First-principles data

According to DFT (r2SCAN), platinum grain-boundary diffusion along the CSL Σ5 (210)[001] symmetric tilt boundary in face-centred cubic iridium (remark: this method missed its lab check) has an E(substitutional Pt) − E(most stable Pt state there) of 0.00 eV, an E(Pt_Ir + V_Ir pair) − E(most stable Pt state there) of 1.28 eV and a relative stability of the Pt interstitial/interstitialcy (energy above the lowest-energy Pt state there) of 1.95 eV.